First-principles data

Q: What does GGA-PBEsol give for LaRu₂Ga₂C (P4/mmm, no. 123)?
A: The electronic density of states near the Fermi level (within about 0.2 eV) is 0.551 states/eV per atom, the modulus of rigidity (Hill average) is 102.0 GPa, the E_VRH is 254.0 GPa, the elastic constant C11 is 352.1 GPa, the elastic constant C12 is 130.1 GPa and the elastic constant C13 is 82.16 GPa.

Q: What does r2SCAN meta-GGA give for K₂Y₂Se₃S (Cm, no. 8)?
A: The hole conductivity effective mass (directional harmonic mean) is 0.511 m0, the highest Gamma-point phonon wavenumber of the calculated cell is 247.8 cm-1 and the energy relative to the composition-weighted average of KYS₂ and KYSe₂ in their P3̄m1 forms is 4.323 meV atom⁻¹.

Q: What does vdW-DF3-opt1 give for Ag2CdGeSe4 (I-4)?
A: The ΔEf is -0.26 eV/atom.

Task: estimate the GGA-PBEsol result for Au3Zn2 (I4/mmm).
Answer: atomic volume 15.6 A^3/atom

Task: estimate the BLYP result for CaAuAgGe₂ (I4̄m2, no. 119).
Answer: atomic volume 22.7 A^3/atom

Q: What does GGA-PBEsol give for InAl₂NP₂ (P3m1, no. 156) (at 8 GPa)?
A: The atomic volume is 17.3 A^3/atom.

Task: estimate the GGA-PBEsol result for Mg₃ZnO₄ (Pm3̄m, no. 221).
Answer: atomic volume 9.4 A^3/atom

Task: estimate the HSE06 hybrid DFT result for Li2SnO3 (Cmmm) (+2.4% uniaxial strain along [100], other dimensions held) (remark: without LO-TO splitting).
Answer: highest phonon wavenumber at q = 0 (without LO–TO splitting) 633 cm-1

Task: estimate the r2SCAN+D3(BJ) result for 3R-niobium diselenide (-1% biaxial strain in the (0001) plane).
Answer: lattice strain perpendicular to the (0001) planes 0.371 %

Task: estimate the GGA-PBEsol result for ScSb₃Ga₄O₁₂ (P2, no. 3).
Answer: average ε∞ 5.084 and mean long-wavelength refractive index 2.255

Q: What does mBEEF give for Mg₂PtSi₂ (P4/mbm, no. 127)?
A: The electronic density of states near the Fermi level (within about 0.2 eV) is 0.255 states/eV per atom.

Q: What does GGA-PBEsol give for LaBi₂O₄Br (P4/mmm, no. 123) (-1.6% uniaxial strain along [100])?
A: The theoretical smallest valence-to-conduction band gap at the same k-point is 1.679 eV.

Q: What does PET-OMat-S+D3(BJ) (machine-learned potential) give for hafnium tungstate (HfW₂O₈) (P3̄m1, no. 164) (remark: without LO-TO splitting)?
A: The highest phonon wavenumber at q = 0 (without LO–TO splitting) is 1016 cm-1.

Task: estimate the PBE0 result for CaBeZn2O4 (I-42m).
Answer: theoretical smallest valence-to-conduction band gap at the same k-point 4.636 eV, modulus of rigidity (Hill average) 40.38 GPa, E_VRH 107.7 GPa, elastic constant C11 269.9 GPa, elastic constant C12 108.8 GPa and elastic constant C13 121.9 GPa

Task: estimate the GGA-PBEsol result for InAl₂N₃ (P3m1, no. 156).
Answer: atomic volume 12.1 A^3/atom

Task: estimate the r2SCAN meta-GGA result for sodium hexafluorozirconate (Na₂ZrF₆) (P6̄2m, no. 189) (remark: without LO-TO splitting).
Answer: highest phonon wavenumber at q = 0 (without LO–TO splitting) 509 cm-1